Task: estimate the MEAM (force field) result for trigonal Co-Cu compound Co9Cu5 [No. 156] (-2.4% (0001) biaxial strain, out-of-plane dimension fixed).
Answer: elastic strain energy 19.79 meV/atom and average in-plane stress (σ_xx + σ_yy)/2 (tensile > 0) -12.39 GPa